[HSE06 hybrid DFT] ordered AgBTe0.25S0.25Se1.5 (space group P1): computed band gap = 2.33 eV
[HSE06 hybrid DFT] SnNa4Se4 (space group P-421c): computed band gap = 2.50 eV; vs measured: SnNa4Se4 (tetragonal): band gap 2.17 eV (single crystal)
[HSE06 hybrid DFT] Co6NbTa6 (space group R-3m), (10-11) slab, 8.4 Å film: computed band gap = 0.00 eV
[vdW-DF-cx] Pt4IrSc5 (space group P4/mmm): computed band gap = 0.00 eV